MnVS4 (P2/m) was studied in r2SCAN+rVV10, where its mean Bader basin volume (Mn) equals 8.9 Å³, its mean Bader basin volume (V) equals 8.8 Å³ and its mean Bader basin volume (S) equals 22.5 Å³.
Within r²SCAN, CuYBN (P4/nmm, #129) is found to have a mean Bader charge (Y) of 1.91 e, a mean Bader charge (Cu) of -0.10 e, a mean Bader charge (B) of 0.36 e and a mean Bader charge (N) of -2.17 e.
Within r2SCAN+rVV10, In$_{2}$CaAs$_{2}$ (R$\bar{3}$m, #166) is found to have an electron mass (in the ab plane) of 0.092 m_e and an electron mass (along c) of 0.039 m_e.
Within r²SCAN, Ag$_{4}$Ca$_{3}$Sr (Pmm2, #25) is found to have an energy of formation of -0.29 eV/atom.